Calculated properties

Q: What does r2SCAN meta-GGA give for In2Ni2Mg7 (Immm, orthorhombic)?
A: The Vzz(Ni) is 0.97 ×10²¹ V/m², the quadrupole asymmetry parameter for nickel is 0.03, the unsigned quadrupole coupling constant (QCC) of Ni is 3.79 MHz, the max. NQR freq. (Ni) is 1.90 MHz, the Vzz(In) is -6.54 ×10²¹ V/m² and the quadrupole asymmetry parameter for indium is 0.29.

Q: What does r2SCAN meta-GGA give for Pt2NaK3O6 (C2/m, monoclinic)?
A: The Vzz(Na) is 1.67 ×10²¹ V/m², the quadrupole asymmetry parameter for sodium is 0.10, the unsigned quadrupole coupling constant (QCC) of Na is 4.20 MHz and the max. NQR freq. (Na) is 2.10 MHz.

Task: estimate the r2SCAN meta-GGA result for AlCoY3 (C2/m, monoclinic).
Answer: Vzz(Co) -2.88 ×10²¹ V/m², quadrupole asymmetry parameter for cobalt 0.06, unsigned quadrupole coupling constant (QCC) of Co 29.3 MHz, max. NQR freq. (Co) 6.27 MHz, Vzz(Al) 1.02 ×10²¹ V/m² and quadrupole asymmetry parameter for aluminum 0.78

Q: What does r²SCAN+rVV10 give for In2SiS3 (P-1, triclinic)?
A: The Vzz(Si) is -2.25 ×10²¹ V/m² and the quadrupole asymmetry parameter for silicon is 0.96.

Task: estimate the r²SCAN+rVV10 result for Rb2USe2Br2 (I4/mmm).
Answer: Vzz(Rb) -1.87 ×10²¹ V/m², quadrupole asymmetry parameter for rubidium 0.04, unsigned quadrupole coupling constant (QCC) of Rb 6.02 MHz, max. NQR freq. (Rb) 3.01 MHz, Vzz(Se) 1.57 ×10²¹ V/m² and quadrupole asymmetry parameter for selenium 0.81

Q: What does r2SCAN meta-GGA give for Cu2Zr2GeSiP2 (P-4m2, tetragonal)?
A: The Vzz(Zr) is 2.10 ×10²¹ V/m², the quadrupole asymmetry parameter for zirconium is 0.37, the unsigned quadrupole coupling constant (QCC) of Zr is 8.93 MHz, the max. NQR freq. (Zr) is 2.61 MHz, the Vzz(Ge) is -12.7 ×10²¹ V/m² and the quadrupole asymmetry parameter for germanium is 0.00.

Task: estimate the r2SCAN meta-GGA result for Ru4FeTi3 (P4/mmm, tetragonal).
Answer: Vzz(Fe) -0.38 ×10²¹ V/m² and quadrupole asymmetry parameter for iron 0.00

Q: What does r2SCAN meta-GGA give for Zn4IrSc (F-43m, cubic)?
A: The Vzz(Sc) is 0.00 ×10²¹ V/m², the Vzz(Ir) is 0.00 ×10²¹ V/m², the Vzz(Zn) is -1.91 ×10²¹ V/m², the quadrupole asymmetry parameter for zinc is 0.00, the unsigned quadrupole coupling constant (QCC) of Zn is 5.63 MHz and the max. NQR freq. (Zn) is 1.69 MHz.